{"compound": "Fe4Al", "space_group": "I4/m, no. 87", "method": "r2SCAN meta-GGA", "crystal density [g/cm3]": 6.83, "decomposition energy (negative if stable) [meV atom⁻¹]": 68, "cohesive energy [eV atom⁻¹]": 4.54, "DOS at EF [per eV per atom]": 0.64}
{"compound": "Ta9Nb18B36S", "space_group": "Imm2, no. 44", "system": "spin-paired calculation", "method": "r2SCAN meta-GGA", "crystal density [g/cm3]": 9.14, "cohesive energy [eV atom⁻¹]": 7.14, "DOS at EF [per eV per atom]": 0.287}
{"compound": "Ni3Sn-type MoRh3", "method": "r2SCAN meta-GGA", "crystal density [g/cm3]": 12.00, "cohesive energy [eV atom⁻¹]": 5.75, "DOS at EF [per eV per atom]": 0.836}
{"compound": "Pd8Ga2Te", "space_group": "Imma, no. 74", "method": "r2SCAN meta-GGA", "crystal density [g/cm3]": 10.59, "decomposition energy (negative if stable) [meV atom⁻¹]": 8, "cohesive energy [eV atom⁻¹]": 4.16, "DOS at EF [per eV per atom]": 0.30}
{"compound": "LuTi2Ga4", "space_group": "I4/mmm, no. 139", "method": "r2SCAN meta-GGA", "crystal density [g/cm3]": 7.56, "decomposition energy (negative if stable) [meV atom⁻¹]": -10, "cohesive energy [eV atom⁻¹]": 4.16, "DOS at EF [per eV per atom]": 0.49}
{"compound": "ErPdAl", "space_group": "Pnma, no. 62", "method": "r2SCAN meta-GGA", "crystal density [g/cm3]": 8.65, "decomposition energy (negative if stable) [meV atom⁻¹]": -50, "DOS at EF [per eV per atom]": 0.40}
{"compound": "AgTaS3", "space_group": "Cmcm, no. 63", "experiment": "AgTaS3 (phase not stated): density 6.82 g/cm³ (orthorhombic, layered)", "method": "r2SCAN meta-GGA", "crystal density [g/cm3]": 6.87, "decomposition energy (negative if stable) [meV atom⁻¹]": 12, "cohesive energy [eV atom⁻¹]": 4.71}
{"compound": "SmAg2Si2", "space_group": "I4/mmm", "method": "r2SCAN meta-GGA", "crystal density [g/cm3]": 7.47, "decomposition energy (negative if stable) [meV atom⁻¹]": -24, "DOS at EF [per eV per atom]": 0.20}
{"compound": "CoGa35N36", "space_group": "P3m1", "method": "r2SCANh", "crystal density [g/cm3]": 6.14, "decomposition energy (negative if stable) [meV atom⁻¹]": 15}
{"compound": "Ni3Pt4Sn", "space_group": "I4/mmm", "method": "r2SCAN meta-GGA", "crystal density [g/cm3]": 15.76, "decomposition energy (negative if stable) [meV atom⁻¹]": 27, "cohesive energy [eV atom⁻¹]": 5.22, "DOS at EF [per eV per atom]": 0.79}
{"compound": "Sr3Ga2As4", "space_group": "C2/c, no. 15", "experiment": "density 4.847 g/cm³ (single crystal, 200 K, calculated from X-ray cell)", "method": "r2SCAN meta-GGA", "crystal density [g/cm3]": 4.78, "decomposition energy (negative if stable) [meV atom⁻¹]": -6, "cohesive energy [eV atom⁻¹]": 3.56}
{"compound": "HgZnS2", "space_group": "I-42d, no. 122", "method": "r2SCAN meta-GGA", "crystal density [g/cm3]": 6.09, "decomposition energy (negative if stable) [meV atom⁻¹]": 22, "cohesive energy [eV atom⁻¹]": 2.55}
{"compound": "Fe5Pd7", "space_group": "C2/m, no. 12", "method": "r2SCAN meta-GGA", "crystal density [g/cm3]": 10.12, "decomposition energy (negative if stable) [meV atom⁻¹]": 32, "cohesive energy [eV atom⁻¹]": 4.44, "DOS at EF [per eV per atom]": 0.64}
{"compound": "Cr9CoB6", "space_group": "I4/m, no. 87", "method": "DFT (PBEsol)", "crystal density [g/cm3]": 6.96, "decomposition energy (negative if stable) [meV atom⁻¹]": 5, "DOS at EF [per eV per atom]": 0.81}
{"compound": "Ta5B6", "space_group": "Cmmm, no. 65", "method": "DFT (PBEsol)", "crystal density [g/cm3]": 13.91, "decomposition energy (negative if stable) [meV atom⁻¹]": -1, "DOS at EF [per eV per atom]": 0.24}
{"compound": "chromium titanium aluminum carbide (TiCr2AlC2)", "space_group": "P63/mmc, no. 194", "experiment": "density 5.04 g/cm³ (ceramic)", "method": "r2SCAN meta-GGA", "crystal density [g/cm3]": 5.04, "decomposition energy (negative if stable) [meV atom⁻¹]": -12, "cohesive energy [eV atom⁻¹]": 5.51, "DOS at EF [per eV per atom]": 0.37}
{"compound": "perovskite SmInO3", "method": "r2SCAN meta-GGA", "crystal density [g/cm3]": 7.77, "decomposition energy (negative if stable) [meV atom⁻¹]": 15}
{"compound": "Hg7Cd24TaTe32", "space_group": "P-42m", "method": "r2SCAN+rVV10", "crystal density [g/cm3]": 6.25, "decomposition energy (negative if stable) [meV atom⁻¹]": 52, "cohesive energy [eV atom⁻¹]": 2.35, "DOS at EF [per eV per atom]": 0.08}
{"compound": "MgSc2O4", "space_group": "Fd-3m, no. 227", "method": "r2SCAN meta-GGA", "crystal density [g/cm3]": 3.54, "decomposition energy (negative if stable) [meV atom⁻¹]": 45, "cohesive energy [eV atom⁻¹]": 6.58}
{"compound": "Heusler Au2ZrIn", "space_group": "Fm-3m, no. 225", "method": "r2SCAN meta-GGA", "crystal density [g/cm3]": 12.85, "DOS at EF [per eV per atom]": 0.31}
{"compound": "monoclinic celsian barium aluminosilicate", "experiment": "density 3.37 g/cm³ (barium feldspar)", "method": "r2SCAN meta-GGA", "crystal density [g/cm3]": 3.37, "decomposition energy (negative if stable) [meV atom⁻¹]": -51, "cohesive energy [eV atom⁻¹]": 6.45}
{"compound": "chromium sulfur bromide (CrSBr)", "space_group": "Pmmn, no. 59", "experiment": "density 4.099 g/cm³ (single crystal, 294 K, X-ray density, single-crystal X-ray diffraction)", "method": "r2SCAN+rVV10", "crystal density [g/cm3]": 4.09, "decomposition energy (negative if stable) [meV atom⁻¹]": -3, "cohesive energy [eV atom⁻¹]": 3.84}
{"compound": "rocksalt yttrium monosulfide", "space_group": "Fm-3m, no. 225", "experiment": "density 4.95 g/cm³ (cubic, theoretical density)", "method": "r2SCAN+rVV10", "crystal density [g/cm3]": 4.81, "decomposition energy (negative if stable) [meV atom⁻¹]": -35, "cohesive energy [eV atom⁻¹]": 6.02, "DOS at EF [per eV per atom]": 0.44}
{"compound": "YFe10Si2", "space_group": "C2/m, no. 12", "method": "r2SCAN meta-GGA", "crystal density [g/cm3]": 6.96, "decomposition energy (negative if stable) [meV atom⁻¹]": 43, "cohesive energy [eV atom⁻¹]": 4.81, "DOS at EF [per eV per atom]": 0.70}